Compound  Symmetry  Theory  Reflectivity for light of wavelength 450 nm [%]  Reflectivity for light of wavelength 550 nm [%]  Reflectivity for light of wavelength 633 nm [%]  Reflectivity for light of wavelength 650 nm [%]
rhombohedral ordered YSb0.5P0.5  R-3m  r2SCAN+rVV10  34  33  35  36
orthorhombic Ca2PtGe3  Fmmm  DFT (r2SCAN)  42  45  38  37
tetragonal Ti2RuAl  P4/mmm  DFT (r2SCAN)  53  54  55  55
orthorhombic Pt2RhSi  Fmmm  DFT (r2SCAN)  57  57  58  58